Computed values

Crystal  Space group  System  Functional  Remark  Substitution energy E_sub [eV]
B-Nb2O5  C2/c  nickel substitutional on niobium, 1 out of 8  r2SCAN+rVV10  doubtful: it includes the strain energy of another functional's geometry  9.98
2H-WTe2  -  bismuth substitutional on tellurium, 1 out of 16  rev-vdW-DF2  -  1.52
Ag3Cu4  R3  gold substitutional on copper (site 1 of 2), 1 out of 16  r2SCAN+SOC  doubtful: it includes the strain energy of another functional's geometry  -0.36
β-LiPb  Pm-3m  indium substitutional on lead, 1 out of 16  LAK  doubtful: it includes the strain energy of another functional's geometry  -0.09
stannite Cu2ZnGeS4  -  gallium substitutional on copper, 1 out of 10  MACE-MPA-0 (machine-learned potential)  -  0.39
Sc2IrAg  P4/mmm  In substituting for Ir, 1 in 8  DFT-r2SCAN  -  0.98
In2Ga5As2Sb5  Imm2  Te substituting for As, 1 in 4  DFT-HSE06  doubtful  0.55
Hf4AuGeN2  P-6m2  arsenic substitutional on gold, 1 out of 4  DFT-HSE06  doubtful: it includes the strain energy of another functional's geometry  -0.28
IrIn8O8  I4/mmm  cadmium substitutional on indium (site 2 of 2), 1 out of 16  DFT-HSE06  doubtful: it includes the strain energy of another functional's geometry  1.57
ordered GaTe0.5Se0.5  P63mc  antimony substitutional on tellurium, doped at 1 in 8, biaxially strained by +0.8% in the (0001) plane  PET-OMat-S (machine-learned potential)  doubtful: it includes the strain energy of another functional's geometry  1.17
CdZn6S7  R3m  boron substitutional on zinc (site 2 of 6), 1 out of 18  r2SCAN+D4  -  3.89
beta-Y2Si2O7  C2/m  barium substitutional on yttrium, 1 out of 6  DFT-r2SCAN  -  4.93